DFT results

| crystal | space group | system | method | result |
|---|---|---|---|---|
| ordered W0.5Mo0.5Si2 | - | (100)-oriented slab, t_film ≈ 8 Å, surface ∥ parent {001}_tet, Al replacing the outermost Si | GGA-PBEsol | average DOS within approximately ±0.2 eV of the Fermi level 0.718 states/eV per atom |
| Pt2Pd3 (001) surface | Immm | 7.0 Å thick film | MACE-MPA-0 (machine-learned potential) | E_surf 1.68 J m⁻² |